First-principles data

[HSE06 on r2SCAN geometries] InGaZnO4 (space group R3m) doped with 1.4×10²¹ cm⁻³ P on 11.1% of the In sites, crystalline, separate Ga and Zn layers, periodic dopants (q = 0, site sym. m), undoped r2SCAN cell, w/o SOC (remark: not checked against measurements; another form is close in energy, and other methods may prefer it): calculated first moment of the P s gap-state energy referenced to the VBM = 1.53 eV, calculated low-energy edge of the P s gap level, E − E_V = 1.51 eV, calculated top of the P s level in the gap above the valence band edge = 1.57 eV, P s gap-state filling = 100 %, P-atom weight of the P s gap level = 36 %